DFT results

CaHfN2 (space group R-3m) was studied in DFT-r2SCAN, where its density equals 7.89 g/cm^3, its energy relative to competing phases equals -187 meV atom⁻¹ and its cohesive energy (E_coh) equals 6.35 eV atom⁻¹.

GdCuGe24Si32P5H (space group P1) was studied in DFT-r2SCAN, where its density equals 3.77 g/cm^3, its energy relative to competing phases equals 88 meV atom⁻¹ and its cohesive energy (E_coh) equals 4.21 eV atom⁻¹.

GdTiSiO5 (space group Pbam) was studied in r2SCAN+U, where its density equals 5.90 g/cm^3 and its energy relative to competing phases equals 80 meV atom⁻¹.

V6WSe11S3 (space group R3) was studied in r2SCAN+D4, where its density equals 5.71 g/cm^3.

HfPt5In2 (space group I4/mmm) was studied in DFT-r2SCAN, where its density equals 17.12 g/cm^3, its energy relative to competing phases equals 98 meV atom⁻¹, its cohesive energy (E_coh) equals 5.73 eV atom⁻¹ and its density of states at the Fermi level equals 0.15 per eV per atom.

Within r2SCAN+U, LiVO3 (space group P2_1/c) is found to have a density of 2.99 g/cm^3. In the lab, LiVO3 (monoclinic, C2/c) shows a density of 3.0005 g/cm³.

Sc3MgN (space group Pm-3m) was studied in DFT-r2SCAN, where its density equals 3.13 g/cm^3, its energy relative to competing phases equals -4 meV atom⁻¹, its cohesive energy (E_coh) equals 4.62 eV atom⁻¹ and its density of states at the Fermi level equals 0.77 per eV per atom.

Within DFT-PBEsol, Ti2W2AlC3 (space group P6_3/mmc) is found to have a density of 9.57 g/cm^3, an energy relative to competing phases of -5 meV atom⁻¹ and a density of states at the Fermi level of 0.34 per eV per atom.